Calculated properties

compound & system & functional & remark & ¹⁷O quadrupole coupling constant (C_Q) [MHz] \\
\hline
amorphous InGaZnO4 (cooled at 3 K/ps) & O atom (bonded to 4 In; 3.82 Å from the defect) at interstitial H (charge +1; as a hydroxyl; nearest metals Ga at 2.3 Å, Ga at 2.6 Å, In at 2.8 Å, In at 3.1 Å and In at 3.1 Å) & LAK on r²SCAN geometries & such values missed their lab check; a learned potential made the glass & 2.76 \\